crystal & space group & case & functional & result \\
\hline
orthorhombic Ga2SiO5 & Pnma, orthorhombic & - & SevenNet-0 (machine-learned potential) & bulk modulus 129 GPa \\
Sc2In2Al3N7 & R3m & -3% biaxial strain in the (0001) plane & PBEsol & strain normal to the (0001) plane 1.218 % \\
monoclinic TiW3 & P2/m, monoclinic & -0.75% uniaxial strain along [001] & PBE & calculated band gap 0.00 eV \\
SnSb7 & R3m & - & MACE-MPA-0 (machine-learned potential) & formation energy 0.01 eV/atom \\
rhombohedral Hf2NbTi2C5 & R3m, rhombohedral & +0.75% biaxial strain in the (0001) plane & PBE & density of states within about 0.2 eV of the Fermi level 0.233 states/eV per atom; energy relative to the unstrained cell 2.111 meV/atom; mean in-plane stress, positive in tension 4.038 GPa \\
rhombohedral Ta4OsFe2Ir & R-3m, rhombohedral & -3.6% uniaxial strain along [0001], other dimensions held & PBE & magnetic moment 0.44 μB/atom \\
tetragonal MgIn2Te4 & I-4, tetragonal & - & SevenNet-l3i5+D3(BJ) (machine-learned potential) & formation energy -0.44 eV/atom \\
WMo3Se2Te6 & P-6m2 & +2.25% shear strain between [11-20] and [1-100] & rev-vdW-DF2 & mean distance to the nearest neighbour 2.666 Å; shortest distance from Se to its first shell of neighbours 2.562 Å; longest distance from Se to its first shell of neighbours 2.579 Å \\
monoclinic W3Ag & P2/m, monoclinic & - & PET-OMat-S (machine-learned potential) & lowest optical phonon at the zone centre (negative if imaginary) 42.42 cm⁻¹ \\
ZnBi2Te4 & - & sheet & PBE & lattice constant a 4.347 Å; mean distance to the nearest neighbour 3.004 Å; height between the outermost atoms 10.82 Å; shortest distance from Bi to its first shell of neighbours 3.057 Å; longest distance from Bi to its first shell of neighbours 3.302 Å \\
orthorhombic Sr3ZrHfTiO9 & Amm2, orthorhombic & at 3 GPa & r²SCAN & longest distance from Sr to its first shell of neighbours 2.956 Å; change in volume -1.648 % \\
trigonal ordered Mg0.25Zn0.75Se & P3m1, trigonal & +4.5% biaxial strain in the (0001) plane, other dimensions held & PBEsol+D3(BJ) & calculated smallest direct gap 1.204 eV \\